Calculated properties

Task: estimate the RPBE result for an ordered alloy with Sb substituting for 1 of 16 Ge atoms in germanium [Fd-3m, No. 227] (neutral Ge15Sb supercell, space group R3m, uniaxial tension along [111], all other stress components relaxed).
Answer: true tensile stress at 1% strain 0.64 GPa, true tensile stress at 2.5% strain 1.85 GPa, true tensile stress at 5% strain 3.94 GPa, true tensile stress at 7.5% strain 5.68 GPa, true tensile stress at 10% strain 7.41 GPa and true tensile stress at 12.5% strain 8.17 GPa

Task: estimate the LAK on r2SCAN geometries result for an O atom (neighbours Ga at 1.86 Å (which has 4 O), Ga at 1.88 Å (4 O), Zn at 2.00 Å (3 O); 3.09 Å from the defect) at an O vacancy holding one H (charge 0; as H on metal; the missing O was bonded to 1 Ga and 2 Zn; nearest metals Zn at 1.8 Å, Ga at 1.9 Å, Zn at 2.0 Å, Zn at 2.7 Å and Zn at 3.3 Å) in amorphous InGaZnO4 (remark: not checked against measurements; a learned potential made the glass; it may ionize in a larger cell; this form is never the stable one in HSE06).
Answer: Fermi contact coupling A_iso of ¹⁷O -34.1 MHz, smallest-magnitude ¹⁷O A-tensor principal component -26.2 MHz, ¹⁷O hyperfine principal value (intermediate in magnitude) -26.4 MHz and ¹⁷O hyperfine coupling Azz (largest-magnitude principal value) -49.6 MHz

Task: estimate the rev-vdW-DF2 result for Al(iPr-amd)I2* → AlI2* + iPr-amd* on the Al-terminated Ni2Al3(10-11) surface (iPr-amd: N,N'-diisopropylacetamidinate) (remark: this method puts whole depositions too far uphill).
Answer: energy change of the surface reaction, each species adsorbed on its own -0.36 eV

Task: estimate the rev-vdW-DF2 result for the reaction Mo((CH3)3CN)2(N(CH3)2)2* + H* → Mo((CH3)3CN)2(N(CH3)2)* + HN(CH3)2* on Si-terminated Mo5Si3(110) (remark: this method puts whole depositions too far uphill).
Answer: energy change of the surface reaction, each species adsorbed on its own -0.62 eV

Task: estimate the DFT (r2SCAN) result for S on C's site at the C core of the Lomer edge dislocation in SiC [F-43m] (Burgers vector 1/2⟨110⟩, line along ⟨110⟩, glide plane (001), core structure: 5/7 ring, one defect per 12.3 Å of line) (remark: not checked against measurements; the crystal between the cell's cores is strongly sheared).
Answer: ε(+2/+1) − E_VBM,bulk at the core 1.50 eV and ε(+1/0) − E_VBM,bulk at the core 1.53 eV

Q: What does ωB97M-V//ωB97X-D3(BJ) give for gaseous Zr(SiMe3)(OMe)3 (name: trimethoxo(trimethylsilyl)zirconium)?
A: The energy change on structural relaxation of the cation after vertical ionization is -0.68 eV.

Task: estimate the hybrid DFT (HSE06) result for a substitutional arsenic impurity at the aluminum site in alpha-aluminum(III) oxide (net magnetization 0 μB (q = -2), 1 μB (q = -3)) (remark: one charge is never the lowest (negative U)).
Answer: ΔQ (-2/-3) 3.14 amu^½ Å and maximum atomic displacement between charge states -2 and -3 0.27 Å

Task: estimate the r2SCAN+rVV10 result for vanadium (V, which isn't a vacancy) on Al's site in GaAlSb2 [P-4m2] (an ordered alloy).
Answer: vanadium Bader net charge at a total defect charge of 0 1.03 e and vanadium Bader net charge at a total defect charge of -1 0.95 e

Q: What does DFT (PBEsol) give for the band of the O-H stretch of hydrogen-bonded OH bonded to Si (2 modes per cell) at the reacting site before the step Hf-O-H* + InMe3 → Hf-O-InMe2* + CH4 (earlier: HfCl4 binds at O-H and loses Cl as HCl, then H2O replaces the grafted group's Cl with OH, releasing HCl (three times)) on α-cristobalite SiO2(101) with 4.9 single silanols per nm² (1.6 nm² cell) (remark: such values missed their lab check in r2SCAN+rVV10)?
A: The intensity-weighted ⟨ν̃_harm⟩ is 3069 1/cm.

Q: What does PW6B95-D3(BJ)//ωB97X-D3(BJ) give for the gas-phase ligand exchange WH(O)2Cl + AlH3 → WH2(O)2 + AlH2Cl (remark: not checked against measurements)?
A: The enthalpy change of the reaction at 298 K is -8.7 kJ/mol.

Task: estimate the harmonic transition-state theory on RPBE//rev-vdW-DF2 result for the reaction Ru(CH3)Cp(CO)2* → Ru(CH2)Cp(CO)2* + H* on Ru(0001) precovered with 10.1 O per nm² (periodic surface cell of 1.59 square nanometres) (remark: any barrier to entering the layer is left out; may be too fast, as any rise to the separated fragments isn't counted).
Answer: log10 of the unblocked reaction probability per gas-surface encounter at 300 °C (no blocking by the layer) -21.1

Q: What does harmonic transition-state theory on RPBE//rev-vdW-DF2 give for the reaction SiH4* → SiH3* + H* on Mo(321) precovered with 7.2 Cl per nm² (1.11 nm² cell)?
A: The log10 kb (s⁻¹ per site, unit coverages) at 300 °C is -0.1 and the log10 of the unblocked reaction probability per gas-surface encounter at 300 °C (no blocking by the layer) is -5.1.

Q: What does hybrid DFT (HSE06) give for an N dangling bond (backed by two Si) with added F near the interface of Si3N4 on the polar faces of Al0.25Ga0.75N (4.6 Å into the amorphous Si3N4 from interface 2, the N face, (000-1), of Al0.25Ga0.75N against Si3N4) (remark: one site in one model; the passivant doesn't stay bonded at the defect; the defect moves or rebonds away from this site; this method missed its lab check)?
A: The Fermi contact coupling of 14N at the atom carrying the most spin, charge state -1 is 32.1 MHz.

Q: What does PW6B95-D3(BJ)//ωB97X-D3(BJ) give for the gas-phase silylation Ni(dmap)2 + SiH2Cl2 → Ni(SiHCl2)(dmap) + Hdmap (Hdmap: 1-dimethylamino-2-propanol, dmap: 1-dimethylamino-2-propoxide) (remark: not checked against measurements; a ground state's spin is unsure)?
A: The enthalpy change of the reaction at 298 K is 114.9 kJ/mol.

Task: estimate the r2SCAN with HSE06 band edges result for interstitial nitrogen in cubic MgZn7Se8 [F-43m, No. 216] (atomically ordered alloy) (remark: a lower state may be missing).
Answer: most positive stable charge 1 e and lowest value of q among the stable charge states -1 e

Task: estimate the r2SCAN+rVV10 result for a single O2 molecule on a pristine free-standing InSe monolayer (remark: the gas bonds to the opening on its way, and may stay there; the molecule can also react with the sheet).
Answer: zero-point energy correction at the permeation transition state relative to the free gas 0.015 eV

Task: estimate the HSE06-D3(BJ)//r2SCAN+rVV10 with a CCSD(T) cluster correction result for the etch step (*N)2(*NH)Si(OH) + HF(g) + NH3(g) → (*N)(*NH)SiF(OH) + *NH + NH3(g) (HF breaking the Si-N back bond (to *N), with NH3 as the proton's relay) on β-phase Si3N4 (0001) surface functionalized with OH at 6.0 groups/nm² and NH at 6.0 groups/nm² (lateral cell size: 1.50 nm²) (remark: r2SCAN+rVV10 missed its lab check on barriers; a higher saddle may lie on the way; the saddle covers only a later part of the step; the surface is metastable, as it has a lower form).
Answer: ΔETS vs. isolated reactants 0.35 eV

Q: What does r2SCAN+rVV10 give for the etch step *ZrBr + HBr(g) → *ZrBr-Br + H (on 1 O), where Br is shared with Zr (HBr splitting its H-Br bond; once the site has reacted with 1 HBr) on bare monoclinic ZrO2(001) (1.07 nm² cell) (remark: the surface is metastable, as it has a lower form)?
A: The slab valence band maximum (VBM) including surface states, relative to vacuum, before reaction is -7.57 eV, the pre-reaction lowest unoccupied energy level of the slab with respect to vacuum is -3.65 eV and the shift in the cell's outward dipole moment in the adsorbed-product state, referenced to the surface before the step is -0.03 e Å.

Task: estimate the RPBE on rescaled r2SCAN geometries result for interstitial boron in tetragonal Nb4N3 [I4/mmm, No. 139] (ground-state site, B–Nb coordination number 6, boron uptake from B2H6 with H2 evolution) (remark: not checked against measurements).
Answer: solution energy without ZPE correction -0.68 eV and heat of solution with the ZPE correction calculated in r2SCAN -0.99 eV

Task: estimate the r2SCAN+rVV10 on r2SCAN geometries result for brittle cleavage parallel to the (100) crystallographic plane of cubic lithium fluoride [Fm-3m, No. 225] (cleavage across an interplanar gap of 1.99 Å, exposing Li and F atoms on each side) (remark: not checked against measurements; may be a few % off, from the grid).
Answer: peak cohesive stress in unrelaxed cleavage, approximated by the stress at r2SCAN's peak-stress opening 9.86 GPa

Q: What does r2SCAN molecular dynamics give for the recoil ejection of Cl from the surface of Si0.5Ge0.5(100)-(2×1), with one H on each dimer atom, then modified (H replaced by Cl: 3.3 per nm²) (kick along the outward normal to the Cl atom, which has 1 Cl-Si bond to the surface and is outermost, 1.22 nm² cell at 0 K) (remark: not checked against measurements; from the kinematics of one elastic head-on hit from behind, so not a sputtering threshold)?
A: The minimum incident He ion energy to reach the recoil threshold is 13.7 eV, the minimum incident Ne ion energy to reach the recoil threshold is 5.39 eV, the minimum incident Ar ion energy to reach the recoil threshold is 5.00 eV, the minimum incident Kr ion energy to reach the recoil threshold is 5.96 eV, the minimum incident Xe ion energy to reach the recoil threshold is 7.44 eV and the electron beam energy at the knock-on threshold is 75.0 keV.

Task: estimate the PBEsol ΔSCF on HSE06 geometries result for a Si atom (bonded to 1 H at 1.47 Å and 3 Si at 2.32 to 2.33 Å; bonded to the added H; 2.1 Å into the Si from the interface) at a Si vacancy with added 4 H (charge 0; 3.4 Å into the Si from the interface) in a stack of SiO2 on (001) silicon (model 3) (remark: atoms' shifts narrowly missed their lab check; one small model of the interface; the frozen core made Si's shifts 12% too large in test molecules).
Answer: Si 2p core-level shift relative to the mean binding energy inside defect-free Si -0.20 eV, initial-state contribution to the Si 2p core-level shift relative to the mean line position inside the defect-free Si -0.54 eV and Si 2p XPS shift, screening part (ref. average peak position inside defect-free silicon) 0.34 eV

Task: estimate the rev-vdW-DF2//r2SCAN+rVV10 result for the etch step *OH + *OH → *O + H2O(g) (H2O forming from OH and a neighbouring OH; once the site has reacted with 2 HCl) on clean bixbyite-type Y2O3(111) (lateral cell size: 1.94 nm²) (remark: not checked against measurements; other bonds change too; the initial surface may have a lower form).
Answer: reaction energy (to the separated products, at the best site found) 2.75 eV

Task: estimate the rev-vdW-DF2//r2SCAN+rVV10 result for the reaction NH3 → NH2* + H* (dissociative adsorption) on pristine InP(110) surface (1.47 nm² simulation cell) (remark: not checked against measurements).
Answer: adsorption energy before reaction (negative if bound) -1.11 eV, reaction energy with the separated reactants as the zero of energy, to the product 0.52 eV and product energy referenced to the separated reactants, at the energetically preferred site found -0.07 eV

Q: What does PBEsol on rescaled r2SCAN geometries give for a free-standing 0.78 nm thick (10-11) film of TaSi2 [P6222] (20 atomic layers, both faces Si-terminated and cut 0.67 Å above the next Si layer, 300 K, current along [1-210]) (remark: not checked against measurements)?
A: The ballistic-limit G/W (chemical potential shift Δμ = -0.2 eV) is 2.73 G₀/nm, the ballistic-limit G/W (chemical potential shift Δμ = -0.1 eV) is 2.52 G₀/nm, the ballistic-limit G/W (chemical potential shift Δμ = +0.1 eV) is 1.58 G₀/nm and the ballistic-limit G/W (chemical potential shift Δμ = +0.2 eV) is 1.90 G₀/nm.

Task: estimate the ωB97X-D3(BJ) result for the silyl-transfer reaction SiBr4 + SiHCl3 → SiBr3SiCl3 + HBr in the gas phase.
Answer: change in entropy from reactants to products at 298 K and 1 bar -11.1 J/(mol K) and ΔZPE of reaction -6.9 kJ/mol

Q: What does hybrid DFT (HSE06) give for an O vacancy with added NH near the interface of SiO2 on relaxed Si0.25Ge0.75(001) (0.0 angstroms inside the SiO2 (amorphous) from interface 1) (remark: one site in one model; the passivant doesn't stay bonded at the defect; its rebonding leaves an atom further out short of a bond; not checked against measurements)?
A: The Eb (positive if bound) relative to an isolated NH radical at fixed charge -1 is 5.52 eV and the Eb (positive if bound) relative to an isolated NH radical at fixed charge -2 is 6.18 eV.

Q: What does DFT (r2SCAN) give for an O atom (bonded to 1 Ga and 3 Zn at 1.84 to 2.14 Å) in In-Ga-Zn oxide (amorphous, 1:3:6 metal atomic ratio) (melt-quench model no. 7, without defects) (remark: such values missed their lab check; a learned potential made the glass)?
A: The ¹⁷O QCC (C_Q) is -2.26 MHz and the quadrupolar asymmetry is 0.68.

Q: What does LAK on r2SCAN geometries give for an In atom (bonded to 6 O; 3.04 Å from the defect) at interstitial H (charge +1; as a hydroxyl; nearest metals Zn at 2.4 Å, In at 2.6 Å, In at 2.7 Å, In at 3.0 Å and In at 3.1 Å) in indium zinc oxide (amorphous, 5 In per 1 Zn) (remark: such values missed their lab check, which had only other elements; a learned potential made the glass)?
A: The C_Q(¹¹⁵In) is 136 MHz.

Task: estimate the HSE06 on r2SCAN geometries result for an In atom (bonded to 5 O at 2.06 to 2.21 Å) in In-Ga-Zn oxide (amorphous, 2:1:3 metal atomic ratio) (melt-quench model no. 7, without defects) (remark: such values missed their lab check, which had only other elements; a learned potential made the glass; the sign means little, as η is near 1).
Answer: C_Q(¹¹⁵In) -210 MHz

Q: What does r2SCAN+rVV10 give for a shorted capacitor of wurtzite Al0.75Y0.25N (0001) between W(110) electrodes (8 cation planes thick, ordered alloy with zigzag chains of the rarer cation, bcc W strained to fit the film, single domain, planes counted from the interface that the polarization points away from) (remark: not checked against measurements; the electrode is strained by up to 5.4%; an interface reacted)?
A: The cation–anion polar displacement along the film normal in cation plane 1 is 0.60 Å, the cation–anion polar displacement along the film normal in cation plane 2 is 0.59 Å, the cation–anion polar displacement along the film normal in cation plane 3 is 0.59 Å, the cation–anion polar displacement along the film normal in cation plane 4 is 0.59 Å, the cation–anion polar displacement along the film normal in cation plane 5 is 0.59 Å and the cation–anion polar displacement along the film normal in cation plane 6 is 0.60 Å.

Q: What does PBEsol on HSE06 geometries give for a pair made of a substitutional fluorine impurity at the oxygen site and a substitutional yttrium impurity at the zirconium site in hafnium zirconate [Pc, No. 7] (polar orthorhombic phase, Hf and Zr in alternate (001) planes, charge +1, spin 1/2, on the O site with 1 Hf and 2 Zr at a mean 2.11 Å, about C1 symmetry, nucleus: Hf with 7 O at 2.04 to 2.22 Å, 2.17 Å from the atom with the most spin) (remark: a lower, rearranged state exists; the isotropic part lacks core polarization)?
A: The Hf-177 isotropic HFCC is -15.0 MHz and the dipolar ¹⁷⁷Hf hyperfine coupling constant T (A∥ = a_iso + 2T) is -0.38 MHz.